[PET-OMat-S (machine-learned potential)] 211 MAX phase Ta2AlC (11-20) surface, 4.6 Å slab: specific surface energy = 2.63 J/m^2
[r2SCAN meta-GGA] FeCo4Ni (P3m1) (remark: doubtful: the cell's symmetry or starting geometry may have kept it from a lower structure): enthalpy of formation = 0.01 eV atom⁻¹
[r2SCAN+D3(BJ)-ATM+SOC] In3Ga5N4As4 (P3m1), point defect Zn_Ga (site 2 of 5), doped with 20% zinc: calculated energy gap between occupied and unoccupied states = 0.000 eV
[HSE06 hybrid DFT] Ta4In (100) surface (C2/m), 13.5 Å slab: DOS within ~0.2 eV of EF = 0.819 states/eV per atom